Task: estimate the rMS-RPBEl result for orthorhombic Nb2VCN2 (Amm2) (in the TaNb2CN2 lattice).
Answer: DOS within ~0.2 eV of E_F 0.569 states/eV per atom

Q: What does GGA-PBEsol give for Ta2V4AsP5 (Cm)?
A: The average volume per atom is 14 A^3/atom.

Task: estimate the SOGGA11-X result for orthorhombic ordered MgSe0.6Te0.4 (Imm2).
Answer: computed minimum vertical band gap 4.496 eV

Task: estimate the r²SCAN result for tetragonal SrCsSb (P4/nmm).
Answer: lowest zone-center optical phonon frequency (negative if imaginary) 32.73 cm^-1, direction-averaged lattice contribution to the thermal conductivity at 300 K 0.918 W/(m K), lattice thermal conductivity perpendicular to the c axis at 300 K 1.090 W/(m K), c-axis κ_lat at 300 K 0.574 W/(m K) and lattice thermal conductivity (κ_xx + κ_yy + κ_zz)/3 at 300 K with one isotope per element 0.920 W/(m K)

Task: estimate the GGA-PBEsol result for orthorhombic Zn2CdMgS4 (Amm2).
Answer: static ε_r 8

Q: What does GGA-PBEsol give for tetragonal InCd2LiS4 (I-42m)?
A: The average volume per atom is 24 A^3/atom.

Task: estimate the HSE result for monoclinic PbSi5 (C2/m).
Answer: E_f 0.2 eV/atom

Task: estimate the MS1 result for Cd3Hg2Se5 (I-4m2).
Answer: average volume per atom 29 A^3/atom